DFT results

## the gas-phase insertion GeH4 + SiHCl → GeH3SiH2Cl
ωB97X-D3(BJ) results
internuclear separation of the reacting Ge–H bond in the first reactant: 1.53 Å
Ge–H Mayer bond order in the first reactant (reacting bond): 0.96
net charge on the Ge atom in reactant 1 by Hirshfeld partitioning: 0.24 e

## transition state in the aqueous cleavage of the Ge-H bond of GeH(SiH3)2-H (a cluster model of SiGe) by water (helped by NH3), 3 further explicit waters, etchant at 1 mol/L, direct path with no adduct; at this point: Ge-O forms, Ge-H breaks and H transfer
B3LYP-D4/C-PCM results
length of the Ge–H bond to the leaving group: 2.062 Å
absolute value of the imaginary frequency: 1297 cm-1
length of the forming Ge–O bond: 1.967 Å
angle between the incoming and leaving groups at the reaction center: 175 degrees

## intermediate species in the vapor-phase oxidative addition RhCl(CO)₂ + GeH₄ → RhH(GeH₃)Cl(CO)₂, S = 0, new bonds formed and old bonds not yet broken
ωB97X-D3(BJ) results
Ge-H bond length (bond that breaks during the reaction): 1.67 Å
Mayer bond order for the germanium–hydrogen bond that undergoes cleavage in the reaction: 0.52
Rh-Ge bond distance (bond that forms during the reaction): 2.61 Å
rhodium-germanium bond order from Mayer analysis for the bond that the reaction forms: 0.43
Rh-H bond distance (bond that forms during the reaction): 1.70 Å
rhodium-hydrogen bond order from Mayer analysis for the bond that the reaction forms: 0.43